Calculated properties

- the gas-phase reaction SiH2(AsH3) → SiH2 + AsH3: a collision-limit estimate on r2SCAN-D4//PBE0-D3(BJ) (remark: not checked against measurements; a species has a lower, rearranged form) log10 of an upper bound on the high-pressure rate constant in s⁻¹ (200 °C) 6.1, log10 of an upper bound on the high-pressure rate constant in s⁻¹ (300 °C) 7.9, log10 of an upper bound on the high-pressure rate constant in s⁻¹ (400 °C) 9.1
- gas-phase reaction [ZnH(OH)]2 → 2 ZnH(OH): a collision-limit estimate on CCSD(T)//PBE0-D3(BJ) (remark: not checked against measurements) log10 of an upper bound on the high-pressure rate constant in s⁻¹ (200 °C) -1.0, log10 of an upper bound on the high-pressure rate constant in s⁻¹ (300 °C) 2.2, log10 of an upper bound on the high-pressure rate constant in s⁻¹ (400 °C) 4.4
- gas-phase reaction GaEt3(NH3) → GaEt3 + NH3: a collision-limit estimate on ωB97M(2)//PBE0-D3(BJ) (remark: not checked against measurements) log10 of an upper bound on the high-pressure rate constant in s⁻¹ (200 °C) 9.5, log10 of an upper bound on the high-pressure rate constant in s⁻¹ (300 °C) 10.8, log10 of an upper bound on the high-pressure rate constant in s⁻¹ (400 °C) 11.7
- gas-phase reaction [SrBr2]2 → 2 SrBr2: a collision-limit estimate on CCSD(T)//PBE0-D3(BJ) (remark: not checked against measurements) log10 of an upper bound on the high-pressure rate constant in s⁻¹ (200 °C) -7.2, log10 of an upper bound on the high-pressure rate constant in s⁻¹ (300 °C) -2.6, log10 of an upper bound on the high-pressure rate constant in s⁻¹ (400 °C) 0.7